NaLi2AcBi2 in P-3m1, at 600 K; r2SCAN+rVV10; κL: 1.9 W/m-K; lattice thermal conductivity κl in the absence of isotopic disorder: 1.9 W/m-K; lattice thermal conductivity at a grain size of 100 nm: 1.4 W/m-K; lattice thermal diffusivity αL: 1.2 mm²/s; isochoric volumetric heat capacity: 1.51 MJ/(m³ K); heat-capacity-weighted mean anharmonic linewidth relative to frequency (%): 4.3
Mg4CdS5 in P3m1; r2SCAN (remark: signs depend on the cell's orientation); d15: 10.2 pC/N; d22: -0.5 pC/N; d31: 5.5 pC/N; d33: -11.8 pC/N
AlGeSe in R-3m; r2SCAN with spin–orbit coupling (remark: The undoped crystal's own electrons and holes change the coefficient by 10 μV/K or more up to 10¹⁸ per cm³ at 900 K, and the second set's often at heavier doping and lower temperature too. Those values hang on the gap, and on giving electrons and holes the same relaxation time. r2SCAN usually makes a gap too narrow. HSE06 gives these bands a gap of 1.27 eV); σa/τ (undoped, 600 K): 0.00064 ×10¹⁸ per Ω m s; σa/τ (undoped, 900 K): 0.028 ×10¹⁸ per Ω m s; c-axis electrical conductivity per relaxation time σ/τ of the undoped material at 600 K: 0.00014 ×10¹⁸ per Ω m s; c-axis electrical conductivity per relaxation time σ/τ of the undoped material at 900 K: 0.0066 ×10¹⁸ per Ω m s
Y2BaSe4 in Pnma, orthorhombic; r2SCAN+rVV10; E_hull: 0.0 meV/atom; cohesive energy of the solid: 5.43 eV/atom; density ρ: 5.21 g/cm³ [experiment: density 5.23 g/cm³ (CaFe2O4 type, pycnometric)]